| Crystal | Symmetry | Case | lab value | Theory | Remark | Result |
|---|---|---|---|---|---|---|
| Sc2Mn2CSi2 | I4/mmm | - | - | GGA-PBEsol | - | formation enthalpy -0.67 eV atom⁻¹ |
| ordered Ga₀.₇₅Al₀.₂₅As₀.₅Sb₀.₅ | Pm | zinc dopant on a gallium site (site 3 of 3), 1 in 12 | - | PET-OMAD-S (machine-learned potential) | - | substitutional energy 0.46 eV |
| Ba₃Si₂As₄ | C2/c | phosphorus dopant on an arsenic site (next to 2 Si), 1 in 16 | - | GGA-PBEsol | - | substitutional energy -0.10 eV |
| spinel MgGa₂O₄ | - | - | bulk modulus 192 GPa (spinel, single crystal, 298 K, derived from measured elastic stiffnesses) | SG4 | - | incompressibility 176 GPa |
| Au₄InSi | P1̄ | (100) surface, 13.4 Å film | - | LDA | doubtful: the cells may differ in a second way, such as a distortion that only some of them made, so their differences needn't come from the stated change | vacuum work function 4.65 eV |
| Ti₂CrZn | P4/mmm | (110) surface, 6.5 Å film | - | vdW-DF2 | - | vacuum work function 3.81 eV |
| InGa3Se3S | - | neutral Ga-on-In antisite in a sheet, 32-atom cell | - | HSEsol | - | VBM depth below vacuum 6.43 eV |
| Ni6CuAl5 | Immm | Fe substituting for Ni (next to 6 Al, 2 Cu and 6 Ni), 16.7% Fe | - | r²SCAN | - | electronic density of states near the Fermi level (within about 0.4 eV) 0.503 states/eV per atom; spin polarization near EF -8.04 % |
| Y₃Zr₂N₄ | P3̄m1 | neutral nitrogen vacancy defect (site 1 of 2), 36-atom cell | - | LDA | - | electronic density of states near the Fermi level (within about 0.4 eV) 0.448 states/eV per atom |
| InGaSe2 | Imm2 | - | - | r2SCAN-L | doubtful: it includes the strain energy of another functional's geometry | formation enthalpy -0.63 eV atom⁻¹ |
| ZrPtSe₂Te₂ | P3̄m1 | - | - | r2SCAN+D3(BJ) | - | unit-cell edge length a 3.889 Å; c 12.02 Å |
| ε-Fe2N-type W₂C | - | - | W2C (phase not stated): formation enthalpy -6.3 kcal/mol (298 K, combustion calorimetry) | MACE-MPA-0 (machine-learned potential) | - | formation enthalpy -0.08 eV atom⁻¹ |